Simulation summary

[r2SCAN+rVV10] orthorhombic Cl2Cu (space group Pnnm): crystallographic density Dx = 3.54 g/cm3, formation energy ΔEcp relative to the most competing phases = 7 meV atom⁻¹, cohesive energy per atom = 3.05 eV atom⁻¹; vs lab value: Cl2Cu (C2/m): cohesive energy = 2.85 eV per atom (heats of formation); Cl2Cu (monoclinic, C2/m): density = 3.4 g/cm³ (298 K)
[r2SCAN] tetragonal AlInS4Si (space group P-42c): crystallographic density Dx = 2.80 g/cm3, cohesive energy per atom = 4.12 eV atom⁻¹
[r2SCAN+U+rVV10] orthorhombic Cr2H2O9Sr7 (space group Immm): crystallographic density Dx = 5.12 g/cm3, formation energy ΔEcp relative to the most competing phases = 0 meV atom⁻¹
[r2SCAN] tetragonal Cu6Na2S5 (space group I-4m2): crystallographic density Dx = 4.61 g/cm3, formation energy ΔEcp relative to the most competing phases = 63 meV atom⁻¹, cohesive energy per atom = 3.59 eV atom⁻¹, DOS at EF = 0.51 per eV per atom
[r2SCAN] monoclinic V5C3H2 (space group C2/m): crystallographic density Dx = 5.69 g/cm3, cohesive energy per atom = 5.62 eV atom⁻¹, DOS at EF = 0.61 per eV per atom
[r2SCAN] orthorhombic Fe3Mn6Se10 (space group C222): crystallographic density Dx = 4.58 g/cm3, formation energy ΔEcp relative to the most competing phases = 50 meV atom⁻¹, cohesive energy per atom = 3.78 eV atom⁻¹, DOS at EF = 0.17 per eV per atom
[r2SCAN] cubic CCuMn3 (space group Pm-3m): crystallographic density Dx = 6.48 g/cm3, cohesive energy per atom = 4.26 eV atom⁻¹, DOS at EF = 0.41 per eV per atom
[r2SCAN+rVV10] tetragonal AgHgKS2 (space group I-4m2): crystallographic density Dx = 5.79 g/cm3, formation energy ΔEcp relative to the most competing phases = 76 meV atom⁻¹, cohesive energy per atom = 2.74 eV atom⁻¹